Within DFT (PBEsol), As3GaIn4Sb2 (R3m) ((11-20) plane strained biaxially by +1.5%) (remark: without LO-TO splitting) is found to have an ω_max(Γ) of 211 cm^-1.
Within PET-OMAD-S (machine-learned potential), AsCa2Rh3 (R-3m) (+1% (0001) biaxial strain, out-of-plane dimension fixed) (remark: without LO-TO splitting) is found to have an ω_max(Γ) of 264 cm^-1.
Within HSE06 hybrid DFT, GeMoO2 (R-3m) (-3% [11-20] uniaxial strain) (remark: without LO-TO splitting) is found to have an ω_max(Γ) of 596 cm^-1.
Within PET-OMAD-S (machine-learned potential), AsB3GaN3 (R3m) (lattice fixed to that of AlB3N3As) (remark: without LO-TO splitting) is found to have an ω_max(Γ) of 1147 cm^-1.